Simulation summary

a rearranged form of hydroxylated tetragonal SrTiO3(001), SrO-ended, with OH that bridge two Sr and lattice OH, after adsorbing 5.0 HF per nm², 1.21 nm² cell | r2SCAN+rVV10 (remark: a rebuilt layer, which a real surface needn't reach; from a provisional projection) | mean F-Sr ICOHP for added F bonded to 2 Sr: -0.79 eV | mean F-Sr bond order (ICOBI) for added F bonded to 2 Sr: 0.08